{"compound": "t-phase ZrO₂ (P42/nmc) doped with 3.12% Al (cation-site basis) and 1.56% F (anion-site basis)", "system": "zero stress, one Zr₃₁AlO₆₃F special quasirandom structure (SQS)", "method": "r²SCAN+rVV10", "remark": "not checked against measurements", "arithmetic mean of the Voigt and Reuss bulk moduli [GPa]": 189, "shear modulus (Voigt–Reuss–Hill average) [GPa]": 68}
{"compound": "tetragonal (P42/nmc) Hf0.5Zr0.5O2 with Al on 12.5% of the cation sites and Ta on 12.5% of the cation sites", "system": "stress-free, one quasi-random Hf12Zr12Al4Ta4O64 cell", "method": "r²SCAN+rVV10", "remark": "not checked against measurements; the tetragonal cell is distorted, and is tetragonal only on average", "arithmetic mean of the Voigt and Reuss bulk moduli [GPa]": 166, "shear modulus (Voigt–Reuss–Hill average) [GPa]": 59}
{"compound": "monoclinic P21/c HfO₂ doped with 12.5% C on the cation sites", "system": "zero stress, one Hf₂₈C₄O₆₄ special quasirandom structure (SQS)", "method": "r²SCAN+rVV10", "remark": "not checked against measurements", "arithmetic mean of the Voigt and Reuss bulk moduli [GPa]": 171, "shear modulus (Voigt–Reuss–Hill average) [GPa]": 77}
{"compound": "polar Pca2₁ phase of Hf₀.₅Zr₀.₅O₂ with 18.8 cat.% Er and compensating vacancies on 4.69% of O sites", "system": "zero stress, one Hf₁₃Zr₁₃Er₆O₆₁ special quasirandom structure (SQS)", "method": "DFT-LDA", "remark": "not checked against measurements; the polar phase is strongly distorted; a more distorted form of the stress-free polar phase is lower", "arithmetic mean of the Voigt and Reuss bulk moduli [GPa]": 202, "shear modulus (Voigt–Reuss–Hill average) [GPa]": 87}
{"compound": "Hf₀.₅Zr₀.₅O₂:(In,Ta) in the polar Pca2₁ phase, on 12.5% and 12.5% of cation sites respectively", "system": "zero stress, one Hf₁₂Zr₁₂In₄Ta₄O₆₄ special quasirandom structure (SQS)", "method": "r²SCAN+rVV10", "remark": "not checked against measurements", "arithmetic mean of the Voigt and Reuss bulk moduli [GPa]": 201, "shear modulus (Voigt–Reuss–Hill average) [GPa]": 107}
{"compound": "polar Pca2₁ phase of ZrO₂ with 6.25 cat.% Fe and compensating vacancies on 1.56% of O sites", "system": "zero stress, one Zr₃₀Fe₂O₆₃ special quasirandom structure (SQS)", "method": "DFT (r2SCAN)", "remark": "not checked against measurements", "arithmetic mean of the Voigt and Reuss bulk moduli [GPa]": 197, "shear modulus (Voigt–Reuss–Hill average) [GPa]": 93}
{"compound": "polar orthorhombic (Pca21) Hf0.5Zr0.5O2 with Ga on 18.8% of the cation sites and compensating vacancies on 4.69% of the O sites", "system": "stress-free, one quasi-random Hf13Zr13Ga6O61 cell", "method": "r²SCAN+rVV10", "remark": "not checked against measurements", "arithmetic mean of the Voigt and Reuss bulk moduli [GPa]": 178, "shear modulus (Voigt–Reuss–Hill average) [GPa]": 83}
{"compound": "polar Pca2₁ phase of HfO₂ with 6.25 cat.% Er and compensating vacancies on 1.56% of O sites", "system": "zero stress, one Hf₃₀Er₂O₆₃ special quasirandom structure (SQS)", "method": "r²SCAN+rVV10", "remark": "not checked against measurements", "arithmetic mean of the Voigt and Reuss bulk moduli [GPa]": 221, "shear modulus (Voigt–Reuss–Hill average) [GPa]": 111}
{"compound": "polar orthorhombic Hf₀.₅Zr₀.₅O₂ with Sn substituting for 18.8% of the cations", "system": "zero stress, one Hf₁₃Zr₁₃Sn₆O₆₄ special quasirandom structure (SQS)", "method": "hybrid DFT (HSE06)", "remark": "not checked against measurements; uncertain, as one strain is very soft", "arithmetic mean of the Voigt and Reuss bulk moduli [GPa]": 97, "shear modulus (Voigt–Reuss–Hill average) [GPa]": 81}
{"compound": "tetragonal (P42/nmc) Hf0.5Zr0.5O2 with Sb on 12.5% of the cation sites and compensating vacancies on 3.12% of the O sites", "system": "stress-free, one quasi-random Hf14Zr14Sb4O62 cell", "method": "r²SCAN+rVV10", "remark": "not checked against measurements; the tetragonal cell is distorted, and is tetragonal only on average", "arithmetic mean of the Voigt and Reuss bulk moduli [GPa]": 194, "shear modulus (Voigt–Reuss–Hill average) [GPa]": 68}
{"compound": "polar orthorhombic (Pca21) HfO2 with Mn on 6.25% of the cation sites and compensating vacancies on 3.12% of the O sites", "system": "stress-free, one quasi-random Hf30Mn2O62 cell", "method": "DFT (PBEsol)", "remark": "not checked against measurements", "arithmetic mean of the Voigt and Reuss bulk moduli [GPa]": 203, "shear modulus (Voigt–Reuss–Hill average) [GPa]": 98}
{"compound": "polar orthorhombic (Pca21) Hf0.25Zr0.75O2 with Ge on 6.25% of the cation sites", "system": "stress-free, one quasi-random Zr23Hf7Ge2O64 cell", "method": "DFT-LDA", "remark": "not checked against measurements", "arithmetic mean of the Voigt and Reuss bulk moduli [GPa]": 213, "shear modulus (Voigt–Reuss–Hill average) [GPa]": 101}
{"compound": "monoclinic (P21/c) Hf0.5Zr0.5O2 with Dy on 12.5% of the cation sites and compensating vacancies on 3.12% of the O sites", "system": "stress-free, one quasi-random Hf14Zr14Dy4O62 cell", "method": "r²SCAN+rVV10", "remark": "not checked against measurements", "arithmetic mean of the Voigt and Reuss bulk moduli [GPa]": 184, "shear modulus (Voigt–Reuss–Hill average) [GPa]": 89}
{"compound": "polar orthorhombic (Pca21) Hf0.5Zr0.5O2 with La on 18.8% of the cation sites and compensating vacancies on 4.69% of the O sites", "system": "stress-free, one quasi-random Hf13Zr13La6O61 cell", "method": "DFT (PBEsol)", "remark": "not checked against measurements", "arithmetic mean of the Voigt and Reuss bulk moduli [GPa]": 184, "shear modulus (Voigt–Reuss–Hill average) [GPa]": 79}
{"compound": "polar orthorhombic ZrO₂ with Ti substituting for 9.38% of the cations", "system": "zero stress, one Zr₂₉Ti₃O₆₄ special quasirandom structure (SQS)", "method": "DFT (r2SCAN)", "remark": "not checked against measurements", "arithmetic mean of the Voigt and Reuss bulk moduli [GPa]": 171, "shear modulus (Voigt–Reuss–Hill average) [GPa]": 93}
{"compound": "polar orthorhombic (Pca21) Hf0.5Zr0.5O2 with Al on 6.25% of the cation sites, Sc on 6.25% of the cation sites and compensating vacancies on 3.12% of the O sites", "system": "stress-free, one quasi-random Hf14Zr14Al2Sc2O62 cell", "method": "DFT (r2SCAN)", "remark": "not checked against measurements; a more distorted form of the stress-free polar phase is lower; uncertain, as one strain is very soft", "arithmetic mean of the Voigt and Reuss bulk moduli [GPa]": 190, "shear modulus (Voigt–Reuss–Hill average) [GPa]": 82}